[DFT-r2SCAN] NaInBiH [P63mc]: electron band mass = 0.04 m_0
[DFT-PBEsol] Ir2SbAsS2 [P21], shear strain of +4.5% between the [100] and [010] directions (remark: doubtful): electron band mass = 0.65 m_0
[HLE17] C6H7NO3 [P21/m]: electron band mass = 3.22 m_0
[DFT-HSE06] K2AgAuSe2 [C2/m], on the lattice of K2AgAuS2: electron band mass = 0.38 m_0
[rev-vdW-DF2] NiSeBr [C2/m], lattice parameters set to PdSeBr values (remark: doubtful: the gap is so narrow that the bands may be inverted): electron band mass = 0.71 m_0
[DFT-r2SCAN] C6H6BFO2 [P21/c], +2% (010) biaxial strain (remark: doubtful): electron band mass = 3.15 m_0
[DFT-PBEsol] Mg2PbZn2Te5 [I-4m2]: electron band mass = 0.33 m_0
[DFT-PBEsol] SrLu2HfO6 [R-3]: electron band mass = 0.43 m_0
[DFT-r2SCAN] CaSnTeO6 [P312], +3% uniaxial strain along [1-100]: electron band mass = 0.42 m_0
[DFT-r2SCAN] C13H11Br2N2Sb [Cm] (remark: doubtful): electron band mass = 3.58 m_0
[r2SCAN+D3(BJ)] hexagonal HgO, +0.75% (10-10) biaxial strain: electron band mass = 2.08 m_0
[DFT-r2SCAN] Sr2Cu2MgO2Se2 [I4/mmm], at a pressure of 8 GPa: electron band mass = 0.25 m_0